First-principles data

Crystal	Symmetry	System	Functional	Remark	Result	observed
Li2 Nb1 O6 Ta1	R3	-	HSE06@PBE	-	calculated E_gap 5.4 eV	-
dititanium oxide	-	slab cut parallel to the (10-11) plane, ~11 Å thick	HSE06	doubtful: this k-mesh is coarse for a metal	WF 3.4 eV	-
Ni1 Pt1 Si2	Pmn2_1	-	WC	-	V/N 14 Å³ per atom	-
Co2PdNi3	P3m1	under -3% of biaxial strain in the (0001) plane	LDA	-	D(E) averaged from about 0.4 eV below to about 0.4 eV above EF 1.226 states/eV per atom; spin polarization near EF -58.20 %; maximum spin magnetic moment on a single atom 1.686 μB	-
zabuyelite (lithium carbonate)	-	(001) surface, 5.8 Å thick film	RPBE	-	IP 5.8 eV	-
Ru2 Ta1 Ti1	P4/mmm	(110) surface, 8.7 Å thick film	PBE	-	WF 4.6 eV	-
Ge3 Si1 Ti2	C2	(100) surface, 8.7 Å thick film	PBEsol	-	D(E) averaged from about 0.2 eV below to about 0.2 eV above EF 0.563 states/eV per atom	-
cubic strontium fluoride	Fm-3m	-	PET-MAD-S 1.6 (machine-learned potential)	-	enthalpy of formation -4.3 eV/atom	formation enthalpy -1215 kJ/mol, or -4.198 eV/atom (298 K)